## Lu3Si5/Si (doping 2 × 10²⁰ cm⁻³)
DFT-PBEsol results
work of separation: 2.77 J/m²

## TiC metal gate on 2.75 nm of HfO2 over 0.4 nm of SiO2 with 1 scandium atom(s) in the capping plane and with 3 oxygen-plane and 4 contact-plane sites vacant
DFT-PBEsol results
work of separation: 8.41 J/m²

## TaC/HfO2 (2.5 nm)/SiO2 (0.5 nm) with 3 N in the oxygen plane and 1 Mo in the contact plane
DFT-PBE results
work of separation: 6.44 J/m²

## CoSi2 on Si, type B, doped to 2.5 × 10²⁰ cm⁻³
Our DFT code (LDA) results
work of separation: 3.24 J/m²
Fermi level's depth in the slab's own bands: 0.00 eV
log10 of the n-type contact resistivity: -8.91 Ω cm²
log10 of the p-type contact resistivity: -9.01 Ω cm²

## NbN gate on 1.8-nm-thick HfO2 and 1-nm-thick SiO2 with 1 magnesium atom(s) in the capping plane, 3 nitrogen atom(s) in the oxygen plane and 2 vacant site(s) in the second plane
DFT-PBEsol results
work of separation: 6.25 J/m²

## TiN gate on 2.2 nm HfO2 with a 0.5 nm SiO2 interfacial layer and an oxygen plane incorporating 1 C and 2 N
DFT-PBE results
work of separation: 7.85 J/m²

## Pt/H/GaAs(110)
DFT-PBEsol results
work of separation: 3.00 J/m²

## type-A NiSi2/Si interface with Pt first and a doping concentration of 2 × 10²⁰ cm⁻³
DFT-PBE results
work of separation: 1.86 J/m²

## Re (10-12) twin interface containing W solute
Our DFT code (PBE) results
work of separation: 6.08 J/m²
embrittling potency: 0.082 eV per solute
segregation energy of the least bound solute: -0.300 eV
boundary expansion: 0.470 Å

## Zr3Si5 on Si, 1/3 Al in plane 2, doped to 3 × 10²⁰ cm⁻³
DFT-PBEsol results
work of separation: 2.69 J/m²
Fermi level's depth in the slab's own bands: 0.00 eV

## Ti Σ7(21-30) with Ni and S
VASP (PBEsol) results
work of separation: 3.41 J/m²
segregation energy: -1.09 eV per solute
boundary expansion: 0.527 Å

## Σ5(310) tungsten bicrystal with two boron atoms at the interface
DFT-PBE results
work of separation: 6.12 J/m²
segregation energy of the least bound solute: -4.31 eV
boundary expansion: 0.463 Å

## ZrN on 1.8 nm HfO2 and 0.7 nm SiO2, cap plane with 1 Al and 1 Y, oxygen plane with 3 vacant, contact plane with 4 vacant
PBEsol rigid separation results
work of separation: 7.81 J/m²

## Σ5(310) tantalum bicrystal with two boron atoms at the interface
Our DFT code (PBE) results
work of separation: 5.01 J/m²
segregation energy: -2.79 eV per solute
embrittling potency: -1.78 eV per solute

## HfN/HfO2/SiO2 (t_HfO2 = 2.1 nm, t_SiO2 = 0.5 nm, O plane with 3 C)
PBEsol rigid separation results
work of separation: 9.15 J/m²

## GaP(110) surface with an overlayer of rhodium
DFT-PBEsol results
work of separation: 5.58 J/m²